Simulation summary

Pd₂ScSi (Pnma, orthorhombic) by r2SCAN meta-GGA => g(EF) 0.41 per eV per atom
Zn₁₀LaSr (Pmmm, orthorhombic) by r2SCAN meta-GGA => g(EF) 0.34 per eV per atom